crystal	system	theory	result
gaseous CF2Cl2⁻	doublet, much stretched, anion of: dichlorodifluoromethane	ωB97X-D3(BJ)	charge on the C atom from Hirshfeld population analysis (HPA) 0.04 e; Hirshfeld net atomic charge on each fluorine -0.12 e; minimum Hirshfeld atomic charge q(Cl) -0.63 e; most positive Hirshfeld charge on a single Cl atom -0.18 e; Hirshfeld atomic spin population of carbon 0.49; Hirshfeld spin population on each F atom 0.05
gaseous CHI2⁺	singlet, cation of: diiodomethyl radical	ωB97X-D3(BJ)	charge on the C atom from Hirshfeld population analysis (HPA) 0.01 e; charge on the H atom from Hirshfeld population analysis (HPA) 0.12 e; Hirshfeld net atomic charge on each iodine 0.44 e
gaseous CCl3Br⁺	doublet, in loosely held pieces, cation of: bromotrichloromethane	ωB97X-D3(BJ)	charge on the C atom from Hirshfeld population analysis (HPA) 0.14 e; Hirshfeld net atomic charge on each chlorine 0.27 e; charge on the Br atom from Hirshfeld population analysis (HPA) 0.06 e; Hirshfeld atomic spin population of carbon 0.00; Hirshfeld spin population on each Cl atom 0.00; Hirshfeld atomic spin population of bromine 1.00
gaseous CHBrI2⁺	doublet, rearranged, cation of: bromodiiodomethane	ωB97X-D3(BJ)	charge on the C atom from Hirshfeld population analysis (HPA) -0.07 e; charge on the H atom from Hirshfeld population analysis (HPA) 0.10 e; charge on the Br atom from Hirshfeld population analysis (HPA) 0.13 e; Hirshfeld net atomic charge on each iodine 0.42 e; Hirshfeld atomic spin population of carbon 0.02; Hirshfeld atomic spin population of hydrogen 0.00
gaseous C(OH)2	name: dihydroxocarbon	ωB97X-D3(BJ)	charge on the C atom from Hirshfeld population analysis (HPA) -0.07 e; Hirshfeld charge per hydroxo ligand 0.03 e
gaseous CO2⁺	doublet, cation of: carbon dioxide	ωB97X-D3(BJ)	charge on the C atom from Hirshfeld population analysis (HPA) 0.58 e; Hirshfeld net atomic charge on each oxygen 0.21 e; Hirshfeld atomic spin population of carbon -0.07; Hirshfeld spin population on each O atom 0.53
gaseous CH2⁺	doublet, cation of: methylene	ωB97X-D3(BJ)	charge on the C atom from Hirshfeld population analysis (HPA) 0.58 e; Hirshfeld net atomic charge on each hydrogen 0.21 e; Hirshfeld atomic spin population of carbon 0.90; Hirshfeld spin population on each H atom 0.05
gaseous CFI2⁻	singlet, anion of: fluorodiiodomethyl radical	ωB97X-D3(BJ)	charge on the C atom from Hirshfeld population analysis (HPA) -0.16 e; charge on the F atom from Hirshfeld population analysis (HPA) -0.12 e; Hirshfeld net atomic charge on each iodine -0.36 e
gaseous C(OH)⁺	singlet, cation of: hydroxocarbon	ωB97X-D3(BJ)	charge on the C atom from Hirshfeld population analysis (HPA) 0.48 e; Hirshfeld charge on the OH ligand 0.52 e
gaseous CF3Cl	name: chlorotrifluoromethane	ωB97X-D3(BJ)	charge on the C atom from Hirshfeld population analysis (HPA) 0.23 e; Hirshfeld net atomic charge on each fluorine -0.07 e; charge on the Cl atom from Hirshfeld population analysis (HPA) -0.01 e
gaseous CI2⁺	doublet, cation of: diiodomethylene	ωB97X-D3(BJ)	charge on the C atom from Hirshfeld population analysis (HPA) 0.00 e; Hirshfeld net atomic charge on each iodine 0.50 e; Hirshfeld atomic spin population of carbon 0.61; Hirshfeld spin population on each I atom 0.20
gaseous CHFBr2⁺	doublet, rearranged, cation of: dibromofluoromethane	ωB97X-D3(BJ)	charge on the C atom from Hirshfeld population analysis (HPA) 0.12 e; charge on the H atom from Hirshfeld population analysis (HPA) 0.12 e; charge on the F atom from Hirshfeld population analysis (HPA) 0.01 e; Hirshfeld net atomic charge on each bromine 0.38 e; Hirshfeld atomic spin population of carbon 0.02; Hirshfeld atomic spin population of hydrogen 0.00
gaseous HCHO⁺	doublet, cation of: formaldehyde	ωB97X-D3(BJ)	charge on the C atom from Hirshfeld population analysis (HPA) 0.37 e; charge on the O atom from Hirshfeld population analysis (HPA) 0.20 e; Hirshfeld net atomic charge on each hydrogen 0.21 e; Hirshfeld atomic spin population of carbon 0.07; Hirshfeld atomic spin population of oxygen 0.74; Hirshfeld spin population on each H atom 0.09
gaseous CH2Br⁻	singlet, anion of: bromomethyl radical	ωB97X-D3(BJ)	charge on the C atom from Hirshfeld population analysis (HPA) -0.51 e; Hirshfeld net atomic charge on each hydrogen -0.04 e; charge on the Br atom from Hirshfeld population analysis (HPA) -0.40 e
gaseous COS⁺	doublet, cation of: carbonyl sulfide	ωB97X-D3(BJ)	charge on the C atom from Hirshfeld population analysis (HPA) 0.36 e; charge on the O atom from Hirshfeld population analysis (HPA) 0.09 e; charge on the S atom from Hirshfeld population analysis (HPA) 0.56 e; Hirshfeld atomic spin population of carbon 0.03; Hirshfeld atomic spin population of oxygen 0.15; Hirshfeld atomic spin population of sulfur 0.82
gaseous CFClBrI	name: bromochlorofluoroiodomethane	ωB97X-D3(BJ)	charge on the C atom from Hirshfeld population analysis (HPA) 0.04 e; charge on the F atom from Hirshfeld population analysis (HPA) -0.07 e; charge on the Cl atom from Hirshfeld population analysis (HPA) -0.01 e; charge on the Br atom from Hirshfeld population analysis (HPA) 0.00 e; charge on the I atom from Hirshfeld population analysis (HPA) 0.04 e
gaseous CH2I2⁻	doublet, in loosely held pieces, anion of: diiodomethane	ωB97X-D3(BJ)	charge on the C atom from Hirshfeld population analysis (HPA) -0.16 e; Hirshfeld net atomic charge on each hydrogen 0.04 e; minimum Hirshfeld atomic charge q(I) -0.87 e; most positive Hirshfeld charge on a single I atom -0.05 e; Hirshfeld atomic spin population of carbon 0.75; Hirshfeld spin population on each H atom 0.05
gaseous HCOCl⁺	doublet, cation of: formyl chloride	ωB97X-D3(BJ)	charge on the C atom from Hirshfeld population analysis (HPA) 0.29 e; charge on the O atom from Hirshfeld population analysis (HPA) 0.18 e; charge on the H atom from Hirshfeld population analysis (HPA) 0.19 e; charge on the Cl atom from Hirshfeld population analysis (HPA) 0.34 e; Hirshfeld atomic spin population of carbon 0.04; Hirshfeld atomic spin population of oxygen 0.81
gaseous CN⁺	triplet, cation of: cyano radical	ωB97X-D3(BJ)	charge on the C atom from Hirshfeld population analysis (HPA) 0.68 e; charge on the N atom from Hirshfeld population analysis (HPA) 0.33 e; Hirshfeld atomic spin population of carbon 1.22; Hirshfeld atomic spin population of nitrogen 0.78
gaseous CBr2I2⁺	doublet, rearranged, cation of: dibromodiiodomethane	ωB97X-D3(BJ)	charge on the C atom from Hirshfeld population analysis (HPA) -0.07 e; Hirshfeld net atomic charge on each bromine 0.13 e; Hirshfeld net atomic charge on each iodine 0.41 e; Hirshfeld atomic spin population of carbon 0.03; Hirshfeld spin population on each Br atom 0.00; Hirshfeld spin population on each I atom 0.49
gaseous CClI⁻	doublet, anion of: chloroiodomethylene	ωB97X-D3(BJ)	charge on the C atom from Hirshfeld population analysis (HPA) -0.36 e; charge on the Cl atom from Hirshfeld population analysis (HPA) -0.26 e; charge on the I atom from Hirshfeld population analysis (HPA) -0.38 e; Hirshfeld atomic spin population of carbon 0.81; Hirshfeld atomic spin population of chlorine 0.13; Hirshfeld atomic spin population of iodine 0.07
gaseous C(OH)2⁺	doublet, cation of: dihydroxocarbon	ωB97X-D3(BJ)	charge on the C atom from Hirshfeld population analysis (HPA) 0.39 e; Hirshfeld charge per hydroxo ligand 0.31 e; Hirshfeld atomic spin population of carbon 0.68; Hirshfeld spin per OH ligand 0.16
gaseous CClI3⁺	doublet, rearranged, cation of: chlorotriiodomethane	ωB97X-D3(BJ)	charge on the C atom from Hirshfeld population analysis (HPA) -0.08 e; charge on the Cl atom from Hirshfeld population analysis (HPA) 0.09 e; minimum Hirshfeld atomic charge q(I) 0.19 e; most positive Hirshfeld charge on a single I atom 0.40 e; Hirshfeld atomic spin population of carbon 0.03; Hirshfeld atomic spin population of chlorine 0.00
gaseous CH⁻	triplet, anion of: methylidyne	ωB97X-D3(BJ)	charge on the C atom from Hirshfeld population analysis (HPA) -0.88 e; charge on the H atom from Hirshfeld population analysis (HPA) -0.12 e; Hirshfeld atomic spin population of carbon 1.86; Hirshfeld atomic spin population of hydrogen 0.14